Computed values

clean (111) surface of iridium, band of the bend of CH bonded to two C and Ir (mixed with the C-C stretch of CH bonded to two C and Ir; the 4th highest in wavenumber of 5 such; 4 modes per cell) at the reacting site before the step C5H5* + H* → CpH (earlier: CpH dissociates at a bond to H), cell area 1.0 nm² / r2SCAN+rVV10 (remark: such values missed their lab check in r2SCAN+rVV10) / lowest harmonic frequency in the band: 929 cm-1 / harmonic wavenumber of the highest mode in the band: 970 cm-1
In vacancy near the interface of pseudomorphic In0.5Ga0.5As on InP(001), 2.2 Å into the In0.5Ga0.5As from interface 1, at a site bonded to 4 As, Fermi level at the VBM of In0.5Ga0.5As, against tetragonal In / HSE06 (remark: one site in one model; a broken-symmetry spin state; a hybrid's energy for a metal is a doubtful reference; not checked against measurements) / defect formation energy in charge state -1: 3.93 eV
β-Si3N4(0001) surface terminated with 6.0 NH2 and 6.0 NH per nm², band of the bend of CH bonded to two C and Hf (mixed with the C-C stretch of CH bonded to two C and Hf; the 2nd highest in wavenumber of 5 such; 3 modes per cell) at the reacting site after the step N-H* + Hf(MeCp)2Me(OMe) → N-Hf(MeCp)2(OMe)* + CH4, cell area 1.5 nm² / r2SCAN+rVV10 (remark: such values missed their lab check in r2SCAN+rVV10; the product may have lower forms) / lowest harmonic frequency in the band: 1252 cm-1 / harmonic wavenumber of the highest mode in the band: 1272 cm-1
amorphous SnO2, one Kr atom, at one cell's bottleneck, in a ring of 6 Sn and 6 O atoms, centred 1.59 Å from the nearest atom of the undisturbed glass, closest contact Kr to O 2.48 Å / r2SCAN+rVV10 (remark: not checked against measurements; a learned potential made the glass; bonds of the glass change; a lower path may be missing) / activation energy of permeability (peak of the lowest-barrier path across the glass, gas-phase reference): 6.27 eV / diffusion activation energy ED (maximum along the most favourable pathway through the glass, measured from the most stable site): 3.94 eV / zero-point contribution to the permeation barrier: 0.02 eV
cubic GaAs, vanadium on the Ga site, charge -1, spin 3/2, about C3v symmetry, nucleus: As with 4 Ga at 2.44 to 2.45 Å, 6.08 Å from the atom with the most spin, mean of 3 alike / HSE06 (remark: the isotropic part lacks core polarization; in a test radical the isotropic part was over 25% off the all-electron value) / ⁷⁵As isotropic hyperfine coupling constant a_iso: 9.79 MHz / axial component T of the As-75 hyperfine tensor (A∥ = a_iso + 2T): -0.19 MHz
α-quartz GeO2, (Hf_Ge–H_i) defect complex, charge +1, C1 symmetry, local vibrational mode: the highest of 3, mainly a stretch of O-H / RPBE at r2SCAN's lattice (remark: rough, as the stretch pulls hard on its neighbours) / wave number within the harmonic approximation: 2717 cm-1
amorphous ternary oxide containing indium and gallium in a mole ratio of 1 to 2, In atom (bonded to 6 O; 2.64 Å from the defect) at interstitial H (charge -1; as a hydroxyl; nearest metals In at 2.5 Å, In at 2.5 Å, Ga at 2.5 Å, Ga at 2.6 Å and In at 2.6 Å) / HSE06 on r2SCAN geometries (remark: such values missed their lab check, which had only other elements; a learned potential made the glass; metals trap two of the electrons, and in HSE06 such forms are almost never as stable as charge +1) / C_Q(¹¹⁵In): 120 MHz
4H-SiC (space group P63mc, hexagonal), (Mg_Si–N_C) defect complex, 4H polytype, charge +1, spin 1, on the hexagonal site of C and the quasi-cubic site of Si, about Cs symmetry, nucleus: Si with 4 C at 1.85 to 1.88 Å, 1.85 Å from the atom with the most spin, mean of 2 alike, the lower in isotropic coupling's size of 2 such / HSE06 (remark: the isotropic part lacks core polarization) / ²⁹Si isotropic hyperfine coupling constant: 12.2 MHz / silicon-29 dipolar hyperfine coupling constant (A∥ − A_iso)/2: -0.53 MHz
amorphous ternary oxide containing gallium and zinc in a mole ratio of 2 to 1, O atom (neighbours Ga at 1.83 Å (which has 4 O), Zn at 1.93 Å (4 O), Ga at 2.10 Å (5 O)), quenched structure 6, no defects, broadening of 1 eV, energy axis shifted so the ZnO peak matches experiment / LAK with a full core hole on r2SCAN geometries (remark: such values missed their lab check; a learned potential made the glass) / O K-edge XANES onset energy at σ = 0.25 Mb: 531.61 eV / center of gravity of the O K-edge absorption from 528 to 548 eV: 538.67 eV / oxygen K-edge absorption peak energy (1st of 2 peaks): 533.2 eV / O K-edge absorption peak energy (2nd of 2 peaks): 538.8 eV
bulk AlN (P63mc) in which selenium occupies 2.78% of the nitrogen positions (impurity density 1.3×10²¹ cm⁻³), neutral dopants repeated periodically, r2SCAN lattice constants of the undoped host, site symmetry m (Cs), SOC neglected / LAK on r2SCAN geometries (remark: not checked against measurements) / majority-spin VB edge shift (doped − undoped), lowest split level: -0.554 eV / spectral weight of the lowest majority-spin VBM-derived level: 8 % / doping-induced energy shift of the second-lowest VBM sublevel, majority spin: 0.027 eV / spectral weight of the second-lowest VBM-derived level (majority spin): 89 %
amorphous In-Ga-Zn-O (In:Ga:Zn = 3:1:1), In atom (bonded to 6 O; 3.11 Å from the defect) at interstitial H (charge -1; as a hydroxyl; nearest metals Ga at 2.5 Å, In at 2.6 Å, In at 2.6 Å, Ga at 2.6 Å and In at 3.1 Å) / r²SCAN (remark: such values missed their lab check, which had only other elements; a learned potential made the glass; metals trap two of the electrons, and in HSE06 such forms are almost never as stable as charge +1) / C_Q(¹¹⁵In): 171 MHz / EFG asymmetry parameter η: 0.27
amorphous ternary oxide containing gallium and zinc in a mole ratio of 1 to 5, O atom (neighbours Ga at 1.82 Å (which has 3 O), Ga at 1.88 Å (4 O), Zn at 2.05 Å (4 O); 2.54 Å from the defect) at an O vacancy holding one H (charge +1; as H on metal; the missing O was bonded to 1 Ga and 3 Zn; nearest metals Ga at 1.8 Å, Zn at 2.1 Å, Zn at 2.6 Å, Zn at 2.8 Å and Ga at 3.2 Å) / r2SCAN ΔSCF (remark: not checked against measurements; a learned potential made the glass; without the cell's charged background, about 0.2 eV higher per unit of positive charge) / O 1s core-level shift (CLS) from the mean O binding energy in the pristine film: 0.56 eV
amorphous ternary oxide containing indium and zinc in a mole ratio of 1 to 2, O atom (neighbours Zn at 1.92 Å (which has 4 O), Zn at 1.96 Å (4 O), In at 2.05 Å (5 O), In at 2.40 Å (6 O)), quenched structure 7, no defects, broadening of 1 eV, energy axis shifted so the ZnO peak matches experiment / r2SCAN with half a core hole (remark: such values missed their lab check; a learned potential made the glass) / O K-edge XANES onset energy at σ = 0.25 Mb: 531.49 eV / center of gravity of the O K-edge absorption from 528 to 548 eV: 539.09 eV / oxygen K-edge absorption peak energy (1st of 3 peaks): 534.2 eV / O K-edge absorption peak energy (2nd of 3 peaks): 537.2 eV / O K-edge XANES peak position (peak 3 of 3): 545.9 eV
GaAlAs2 (P-4m2) with a substitutional Be concentration of 6.8×10²⁰/cm³ (6.25% of Al lattice sites), ordered alloy supercell, periodic charge-neutral doping, pristine r2SCAN lattice constants, SOC not included / LAK on r2SCAN geometries (remark: not checked against measurements) / number of free holes contributed by each dopant atom: 1
amorphous In-Ga-Zn-O (In:Ga:Zn = 3:2:1), O atom (of a hydroxyl; neighbours In at 2.12 Å (which has 6 O), In at 2.26 Å (6 O); H at 0.976 Å; 0.98 Å from the defect) at interstitial H (charge +1; as a hydroxyl; nearest metals Ga at 2.5 Å, In at 2.6 Å, In at 2.7 Å, In at 2.8 Å and In at 2.8 Å), convolved with a 1 eV broadening function, energies calibrated on the observed peak of ZnO / LAK with a full core hole on r2SCAN geometries (remark: not checked against measurements; a learned potential made the glass) / X-ray absorption cross-section σ at O K-edge peak 1 of 3: 1.26 Mb / O K-edge absorption cross section at the 2nd of 3 peaks: 0.96 Mb / O K-edge XANES peak cross-section (peak 3 of 3): 0.39 Mb
gaseous GaCl2(Me-amd), name: dichloro(N,N'-dimethylacetamidinato)gallium / binary-encounter-Bethe (BEB) theory on Hartree-Fock orbitals with an ωB97M-V threshold (remark: this method missed its lab check) / σ_max (total electron-impact ionization): 21.8 Å²
MoCl5/chlorinated rutile-TiO2(110) (Cl_t 2.6 nm⁻², Cl_br 2.6 nm⁻²), 0.87 intact molecules per nm² / r2SCAN+rVV10 / shortest bond length between an Mo atom of the adsorbate and an Cl atom of the surface: 2.56 Å / shortest bond length between an Cl atom of the adsorbate and an Ti atom of the surface: 2.51 Å / largest change in Mo-Cl bond length on adsorption: 0.300 Å
CH3CH(CH3)OH* → CH3C(CH3)OH* + H* on acac-precovered Ru(0001) (2.5 acac/nm²), 1.59 nm² cell, acac: acetylacetonate / optB88-vdW//rev-vdW-DF2 (remark: the same calculation in rev-vdW-DF2 missed its lab check on clean surfaces' barriers; the barrier may be too high, as the path starts above the reactants' lowest state; the clean surface's cell may differ in width) / ΔEa,app (covered − clean), with gas-phase reference states: 0.38 eV
baddeleyite-type HfO2, (Sc_Hf–Cu_i) defect complex, net charge +2 e / r²SCAN / O Bader charge (one atom, 5.4 Å from the defect center): -1.34 e
amorphous-phase InGaZnO4, O atom (bonded to 3 In and 1 Ga; 3.87 Å from the defect) at interstitial H (charge +1; as a hydroxyl; nearest metals In at 2.5 Å, Zn at 2.5 Å, Zn at 2.5 Å, Ga at 2.8 Å and Zn at 3.1 Å) / r²SCAN (remark: such values missed their lab check; a learned potential made the glass) / ¹⁷O quadrupole coupling C_Q (eQV_zz/h): 1.86 MHz / EFG asymmetry parameter η: 0.72
amorphous SiO2 with a surface concentration of 1.4 free –OH sites/nm², etch step (*O)SiF3 + HCl(g) → *OH + SiClF3(g) (HCl breaking the last Si-O back bond; once the site has reacted with 2 HF), four-coordinate Si site, Si-F = 1.56/1.57/1.58 Å and Si-O = 1.59 Å in the initial state, 1.59 Å bond dissociates, 1.45 nm² periodic cell / transition-state theory on RPBE//r2SCAN+rVV10 (remark: r2SCAN+rVV10 missed its lab check on barriers; one patch of a glass that a learned potential made; one site of one small amorphous model; the surface is metastable, as it has a lower form) / log10(r/s⁻¹) for barrier crossing per vacant site from the gas at 1 Torr and 25 °C: -22.5 / log10(r/s⁻¹) for barrier crossing per vacant site from the gas at 1 Torr and 250 °C: -12.0 / log10(r/s⁻¹) for barrier crossing per vacant site from the gas at 1 Torr and 600 °C: -6.4
Ti2CN (space group I41/amd, tetragonal), Au_i defect, ordered phase of the alloy / RPBE on r2SCAN geometries (remark: not checked against measurements; it pushes an atom of C off its site) / dissolution energy of Au, referenced to bulk Au: 9.75 eV
amorphous In-Ga-Zn oxide (In:Ga:Zn = 1:4:1), In atom (bonded to 4 O; to 5 O without the defect; 3.67 Å from the defect) at an O vacancy holding one H (charge -1; as H on metal; the missing O was bonded to 1 In and 2 Ga; nearest metals In at 1.8 Å, Ga at 1.8 Å, Ga at 2.4 Å, Ga at 3.2 Å and Ga at 3.3 Å) / LAK on r2SCAN geometries (remark: such values missed their lab check, which had only other elements; a learned potential made the glass; metals trap two of the electrons, and in HSE06 such forms are almost never as stable as charge +1) / C_Q(¹¹⁵In): 370 MHz
reaction Co(Me-amd)2* + H* → Co(Me-amd)* + HMe-amd* on Co(0001), HMe-amd: N,N'-dimethylacetamidine, Me-amd: N,N'-dimethylacetamidinate / RPBE//rev-vdW-DF2 (remark: this method puts whole depositions too far uphill) / reaction energy with each species adsorbed separately: -0.04 eV